r2SCAN predicts that V3S5 (No. 12) has a volumetric mass density of 3.16 g/cc, a ΔE vs. competing phases of 31 meV atom⁻¹, a cohesive energy of 4.74 eV/atom and a N(EF) of 0.16 per eV per atom. r²SCAN+rVV10 predicts that ZrN (R-3m) has an energy width of the hyperbolic regime of 0.00 eV, a chroma in the L*a*b* color space of 15, a lightness index L* of 71, a color coordinate a* of 7, a CIE 1976 colour parameter b* of 13 and a minimum principal-axis plasma energy ħω_p,min of 3.02 eV. HSE06, with r²SCAN's spin-orbit correction gives MgIn2Te4 (I-4) (wavelength: 430, thickness: 400, diameter: 20, bias: 0.8, gap: HSE06, bands: semilocal) a calculated bandgap of the photodiode absorber of 1.75 eV. r2SCAN gives Zn2PtO4 (Cmmm) a largest eigenvalue of κ_lat (r2SCAN, phonon BTE, T = 300 K) of 8.09 W/m-K. r2SCAN predicts that Mn4GeSi3 (No. 146) has a maximum local moment m_max of 2.28 Bohr magnetons, a saturation magnetisation μ_0M_s of 0.98 T, an abs(P(EF)) of 51 % and an energy advantage of parallel spin alignment over the best alternative arrangement of 50 meV per magnetic atom. ensemble Monte Carlo (on r²SCAN's valleys corrected by HSE06) gives NaInP (No. 12) (bands: hse06, direction: fastest, kelvin: 300, field: 100, length: 50) (remark: with couplings borrowed from higher states) a maximum electron drift velocity of 1.08 10⁷ cm/s, a field strength at which the electron drift velocity rises to 90% of its maximum of 55 kV/cm, a relative decrease in electron velocity between the peak-velocity field and twice that field of 20 %, an electron drift velocity vd at E = 100 kV/cm of 1.06 10⁷ cm/s, an average electron energy at 100 kV/cm of 0.191 eV and an average electron velocity over the first 50 nm at 100 kV/cm of 1.27 10⁷ cm/s. Boltzmann equation in PET-MAD, on a structure that the potential relaxed and DFT didn't gives BeSiAs2 (No. 115) (temperature: 300) a κC/(κP + κC) at 300 K (phonon BTE, ML potential) of 0.02 %, a relative weight of the four-phonon channel in the scattering of phonons that carry heat, from MLIP-based Boltzmann transport at 300 K of 14.7 %, a Λ50 at 300 K (phonon BTE, MLIP) of 388.6 nm, a κL along a at 300 K (MLIP, BTE) of 176.17 W/m-K, a MLIP-based phonon thermal conductivity in the b direction at 300 K from Boltzmann transport theory of 176.17 W/m-K and a lattice thermal conductivity along the c axis at 300 K (BTE, MLIP) of 125.24 W/m-K. r2SCAN gives the (110) surface plane of LaDyTi2O5S2 (No. 107) a surface energy σ of 0.96 J/m^2. r2SCAN predicts that Be12SiB6 (Cm) has an optical transmission window width above the lowest-energy plasmon of 0.00 eV, an energy width of the hyperbolic regime of 0.00 eV, a chroma in the L*a*b* color space of 50, a lightness index L* of 55, a color coordinate a* of 48 and a CIE 1976 colour parameter b* of 13. r2SCAN gives GaSn3Sb4 (No. 221) a current spin polarization (I_maj − I_min)/(I_maj + I_min) of 0.00 %, a min. plasma freq. over all directions of 7.62 eV, a maximum directional plasma frequency ωp,max of 7.62 eV, a ρλ product of 10.6 10⁻¹⁶ Ω m², a best-axis resistivity scaling figure of merit ρ0 × λ of 10.6 10⁻¹⁶ Ω m² and a ρλ along the worst axis of 10.6 10⁻¹⁶ Ω m². r²SCAN+rVV10 gives the (110) surface plane of Ba2TiNb2WO12 (No. 1) a surface energy σ of 1.17 J/m^2. r2SCAN predicts that the (100) surface plane of Cs2LiTaO4 (No. 29) (remark: perhaps lowered by a distortion) has a surface energy σ of 0.28 J/m^2. r2SCAN gives Ba3LaLu2ScO9 (No. 146) a volumetric mass density of 6.85 g/cc, a ΔE vs. competing phases of 25 meV atom⁻¹ and a cohesive energy of 6.47 eV/atom. r2SCAN gives cubic ScH3 a bulk modulus of 117 GPa. Experimentally, ScH3 (hexagonal (hcp metal sublattice)) has a bulk modulus of 103 GPa (pressure derivative 2.6, equation of state fit). r2SCAN gives CuSc4N4 (No. 139) a calculated energy gap of 0.00 eV. r²SCAN+rVV10 predicts that the (2-1-16) surface plane of Na2Sn2Br3Cl3 (No. 146) has a surface energy σ of 0.21 J/m^2.